Calculated properties

Q: What does DFT-r2SCAN give for Na3SbTe4 (#217)?
A: The volume is 32.9 A^3/atom.

Task: estimate the MACE-MPA-0 (machine-learned potential) result for InCoS2 (R-3m).
Answer: volume 19.3 A^3/atom

Q: What does DFT-r2SCAN give for CaSiCl6 (#225)?
A: The volume is 30.1 A^3/atom.

Task: estimate the DFT-r2SCAN result for Mg3HgZn4S8 (P3m1).
Answer: volume 21.5 A^3/atom

Task: estimate the DFT-r2SCAN result for Zn2Ag3F7 (#139) (at 16 GPa).
Answer: volume 11.6 A^3/atom

Task: estimate the DFT-r2SCAN result for Ag3GeF7 (#160).
Answer: volume 13.0 A^3/atom

Q: What does DFT-PBEsol give for ZnTi5Si2 (#139)?
A: The volume is 14.8 A^3/atom.

Task: estimate the DFT-PBEsol result for NiPdFe (#187).
Answer: volume 12.3 A^3/atom